crystal & case & method & result \\
\hline
bare W(110) & methoxo(methyl)bis(methylcyclopentadienyl)hafnium adsorbed on a full inhibitor layer of pyridine (bound by pyridine → C5H4N* + ½ H2; 4.7 per nm²), 1.48 nm² cell & r2SCAN+rVV10 & minimum molecule–inhibitor H–H distance 2.09 Å; precursor Hf height relative to the top of the undisturbed layer (highest heavy atom) 3.6 Å; net Bader charge of the adsorbed molecule 0.01 e \\
clean (0001) surface of ruthenium & bis(cyclopentadienyl)ruthenium adsorbed on a full inhibitor layer of 3-hexyne (bound by hexyne → C6H9* + ½ H2; 3.2 per nm²), 1.57 nm² surface unit cell & r2SCAN+rVV10 & minimum molecule–inhibitor H–H distance 2.18 Å; precursor Ru height relative to the top of the undisturbed layer (highest heavy atom) 2.6 Å; net Bader charge of the adsorbed molecule 0.01 e \\